Compound & Space group & Theory & Magnetic moment per atom [μ_B/atom] \\
\hline
ZrNbGa2Al2 & C2/m, monoclinic & DFT-r2SCAN & 0.00 \\